Calculated properties

## Hf4AuInN2 (P-6m2)
r²SCAN results
CIE 1976 lightness: 78
CIE 1976 a* coordinate: 2
CIELAB b*: 7
chroma C*: 7

## monoclinic NdGaGe2O7 (P21/c)
r²SCAN results
mean Nd Bader volume: 15.7 Å^3
mean Ga Bader volume: 8.0 Å^3
mean Ge Bader volume: 7.8 Å^3
mean O Bader volume: 14.0 Å^3